HSE06 run on Ga2BAlN3As (space group Pm) finished: mean electron effective mass = 0.24 m_e
r2SCAN-L run on GeHf2C3 (space group P3m1) (remark: doubtful) finished: mean electron effective mass = 0.72 m_e
WC run on Li2BiAsO6 (space group C2) finished: mean electron effective mass = 0.48 m_e
r2SCAN+rVV10 run on Cd2Zn3S4Se (space group Imm2) finished: mean electron effective mass = 0.16 m_e
TASK run on LiBSiS4 (space group I-4) finished: mean electron effective mass = 0.50 m_e
rVV10 run on BaGa2H6 (space group R3m) (remark: doubtful) finished: mean electron effective mass = 0.48 m_e
PBEsol run on Al2Ga2GeO8 (space group C2/m) finished: mean electron effective mass = 0.32 m_e
r2SCAN run on Sr3Sb2O8 (space group R-3m) finished: mean electron effective mass = 0.41 m_e
r2SCAN run on ZnHgSi2O6 (space group R3) finished: mean electron effective mass = 0.34 m_e
r2SCAN+D4 run on Sb2OSe2 (space group C2/m) finished: mean electron effective mass = 0.35 m_e
HSEsol run on BaSiSe3 (space group C2/m) finished: mean electron effective mass = 0.66 m_e
PBEsol run on MgZn4Se5 (space group I-4m2) finished: mean electron effective mass = 0.11 m_e
r2SCAN run on Cs3LiBr4 (space group Pm-3m) finished: mean electron effective mass = 0.47 m_e
r2SCAN run on MgCdZn2Se4 (space group P-42m) finished: mean electron effective mass = 0.14 m_e
LDA run on Sr2TiGeO6 (space group Fm-3m) (remark: doubtful) finished: mean electron effective mass = 1.40 m_e
r2SCAN run on Mg2HgZn3S6 (space group P3m1) finished: mean electron effective mass = 0.23 m_e